{"compound": "Hf2VSe6", "space_group": "R-3", "method": "r2SCAN+D3(BJ)", "magnetic moment [μB per atom]": 0.13}
{"compound": "rhombohedral RuZn4O6", "space_group": "R-3c", "method": "optB88-vdW", "magnetic moment [μB per atom]": 0.18}
{"compound": "(1 0 0) tetragonal Ni8Pt surface", "space_group": "I4/mmm", "system": "15.0 Å thick", "method": "HSE06", "remark": "doubtful: the cells may be in different spin or electronic states, so their differences needn't come from the stated change", "magnetic moment [μB per atom]": 0.84}
{"compound": "(11-20) rhombohedral ZrTi2CrN4 surface", "space_group": "R3m", "system": "6.1 Å thick", "method": "HSE06", "magnetic moment [μB per atom]": 0.35}
{"compound": "monoclinic MoZrTi2Se6S2", "space_group": "C2", "method": "r2SCAN", "magnetic moment [μB per atom]": 0.17}
{"compound": "SnTi2", "system": "(10-10)-oriented slab, approximately 8 Å thick, with Si on the outermost Sn sites", "method": "WC", "magnetic moment [μB per atom]": 0.14}
{"compound": "(10-10) hexagonal Co3FeSc2 surface", "space_group": "P63/mmc", "system": "8.4 Å thick", "method": "PBEsol", "magnetic moment [μB per atom]": 0.78}
{"compound": "rhombohedral CoMgLi2N2", "space_group": "R3m", "method": "AM05", "remark": "not the ground state", "magnetic moment [μB per atom]": 0.35}
{"compound": "orthorhombic ordered EuMg2Si0.5Ge1.5", "space_group": "Amm2", "method": "r2SCAN", "magnetic moment [μB per atom]": 1.43}
{"compound": "KH2NiPO5", "space_group": "Pmn21", "system": "(100) surface, 8.3 Å film", "method": "PBEsol", "magnetic moment [μB per atom]": 0.20}
{"compound": "(1 0 1) tetragonal FeCr4Nb5 surface", "space_group": "P4/mmm", "system": "12.0 Å thick", "method": "r2SCAN+rVV10", "magnetic moment [μB per atom]": 0.58}
{"compound": "trigonal Co2Fe7", "space_group": "P-3m1", "method": "HSE06", "magnetic moment [μB per atom]": 2.57}
{"compound": "Fe3Pt2Pd", "space_group": "P4/mmm", "system": "(110) surface, 7.6 Å film", "method": "HSE06", "magnetic moment [μB per atom]": 1.85}
{"compound": "KRb2MoSe4", "space_group": "I-42m", "method": "HSEsol", "magnetic moment [μB per atom]": 0.12}
{"compound": "cubic Ga4Co4RhIr3Hf4", "space_group": "P-43m", "method": "r2SCAN", "magnetic moment [μB per atom]": 0.25}
{"compound": "orthorhombic LaCoO3 (lanthanum cobalt oxide)", "space_group": "Pnma", "system": "(1 0 0) facet, 8.0 Å thick", "method": "PBEsol", "magnetic moment [μB per atom]": 0.32}
{"compound": "Co5Fe", "system": "(010)-oriented slab, approximately 10 Å thick, with Pt on the outermost Co sites", "method": "PBEsol", "magnetic moment [μB per atom]": 1.33}
{"compound": "(11-20) trigonal CuNiCo4 surface", "space_group": "P3m1", "system": "4.9 Å thick", "method": "HSE06", "remark": "doubtful: the run may have ended in a false, metastable or unconverged electronic or spin state", "magnetic moment [μB per atom]": 1.44}
{"compound": "(0 1 0) monoclinic Fe9Ge surface", "space_group": "C2/m", "system": "4.0 Å thick", "method": "r2SCAN", "magnetic moment [μB per atom]": 2.58}
{"compound": "(1 0 0) orthorhombic Ni5Mg surface", "space_group": "Cmmm", "system": "10.7 Å thick", "method": "WC", "magnetic moment [μB per atom]": 0.40}
{"compound": "YCr2O6", "space_group": "P-31m", "system": "(11-20) surface, 9.8 Å film", "method": "PBEsol", "magnetic moment [μB per atom]": 0.33}
{"compound": "hexagonal CsVCl3", "space_group": "P63/mmc", "method": "mBEEF", "remark": "not the ground state", "magnetic moment [μB per atom]": 0.60}
{"compound": "monoclinic PtMnS4", "space_group": "P2/m", "method": "r2SCAN", "magnetic moment [μB per atom]": 0.50}
{"compound": "tetragonal GaFeLa2C", "space_group": "P4/mmm", "method": "r2SCAN+rVV10", "magnetic moment [μB per atom]": 0.26}